1. surface-fluorinated α-Al2O3(0001), 15.3 F nm⁻², ligand transfer F* + SnCl4 → Cl* + SnFCl3, which hands Cl to a top Al atom (originally bonded to 3 O and 3 F), 1.37 nm² cell: rev-vdW-DF2//r2SCAN+rVV10 (remark: not checked against measurements; a surface atom is also pulled from its site; the product has a lower form) ΔE_rxn (separated reactants → separated products) 2.83 eV, energy to desorb the gaseous product 0.83 eV